Computed values

MnPt15 in Pm-3m / PBEsol+SOC / magnetic moment per atom 0.2 μB/atom
YCo2P2 in P4/nmm, on the lattice of YRh2P2 / PBEsol / magnetic moment per atom 0.1 μB/atom
FeCoPtNi5 in Pmm2, orthorhombic / r²SCAN / magnetic moment per atom 1.1 μB/atom
SrMnIn3 in Pm-3m, cubic, [001] axis strained by +2%, remaining dimensions unchanged / r²SCAN / magnetic moment per atom 0.0 μB/atom
Mg4NiO5 in C2/m, spins parallel / PBEsol+SOC / magnetic moment per atom 0.2 μB/atom
cobalt(II) oxide in F-43m, cubic, parallel spin alignment / r2SCAN+SOC / magnetic moment per atom 1.4 μB/atom
Ag2CoI4 in P-42m, tetragonal, parallel spin alignment / rVV10 / magnetic moment per atom 0.4 μB/atom
U3ReO12 in Im-3m, cubic / r²SCAN / magnetic moment per atom 0.1 μB/atom
NbCoSe2 in P-4m2, +3.6% biaxial strain in the (001) plane / HSE06 / magnetic moment per atom 0.1 μB/atom
Nb3WCo2Ge3 in Amm2, orthorhombic / r²SCAN / magnetic moment per atom 0.1 μB/atom
hexagonal tricobalt nitride / HSEsol / magnetic moment per atom 1.0 μB/atom
Y2FeC in Immm, -0.5% biaxial strain in the (001) plane / PBEsol / magnetic moment per atom 0.2 μB/atom
europium oxybromide in P4/nmm, tetragonal / MGGAC / magnetic moment per atom 2.0 μB/atom
MnFe2 in Fmmm, orthorhombic, -0.8% isotropic strain within the (001) plane / LDA (VWN) / magnetic moment per atom 1.6 μB/atom
Ta2Mn3Al in P4/mmm, tetragonal, -1.2% isotropic strain within the (110) plane / LDA / magnetic moment per atom 0.3 μB/atom
NbCo5 in Cmmm, spins ferromagnetic / PBEsol+SOC / magnetic moment per atom 0.8 μB/atom